First-principles data

bare tetragonal W2N(001), of the β-Mo2N type, reaction aniline → C6H6N* + H* (by C-H scission, on the surface's metal atoms), lateral cell area 1.46 nm², under 10 Pa of gas by transition-state theory on rev-vdW-DF2//r2SCAN+rVV10 (remark: this method missed its lab check on sticking probabilities; its electronic state is in doubt; the slab has a lower form) -> Arrhenius activation energy of the reaction from the adsorbed state (250 °C) 0.49 eV, log10 of the rate constant of the reaction from the adsorbed state in s⁻¹ (250 °C) 7.7, log10 of the reverse rate constant in s⁻¹ (250 °C) 5.4, log10 of the reaction probability per collision (250 °C) 0.0
gas-phase reaction CF3C(O)CCOH → CF3C(O)CCO + H by optB88-vdW//PBE0-D3(BJ) (remark: not checked against measurements) -> reaction enthalpy at 298 K 263.1 kJ/mol
InGaZnO<sub>4</sub> (No. 10), zinc antisite on the gallium site, Ga and Zn ordered in rows, charge +1, spin 1, about Cs symmetry, nucleus: Zn with 4 O at 1.94 to 1.99 Å, 2.47 Å from the atom with the most spin, mean of 2 alike by PBEsol on HSE06 geometries (remark: the isotropic part lacks core polarization) -> isotropic ⁶⁷Zn hyperfine coupling a -7.67 MHz, axial ⁶⁷Zn hyperfine coupling b (A∥ = a + 2b) 2.41 MHz
InGaZnO<sub>4</sub>:Zr (R3m, 11.1% substitution on the Ga site, [Zr] = 1.4×10²¹ cm⁻³), crystal with separate Ga and Zn layers, neutral dopants in a periodic supercell, undoped r2SCAN lattice parameters, without SOC by TASK on r2SCAN geometries (remark: not checked against measurements) -> mean energy of the Zr d level in the conduction band (above the valence band edge) 5.58 eV, bottom of the Zr d level in the conduction band (above the valence band edge) 5.25 eV, top of the Zr d level in the conduction band (above the valence band edge) 5.95 eV, filling of the Zr d level in the conduction band 0.0 %, share on Zr of the Zr d level in the conduction band 61 %